* Nb3MoRu5Co3 [Pmm2], +2% [001] uniaxial strain, lateral dimensions fixed: DFT (LDA) density of states within about 0.4 eV of the Fermi level 1.041 states/eV per atom, energy relative to the unstrained cell 6.115 meV/atom, uniaxial stress, positive in tension 7.330 GPa